Simulation summary

Calculations on the (100) surface of YScInN3 in Imm2 (8.4 Å film) with GGA-PBE yield a WF of 3.8 eV.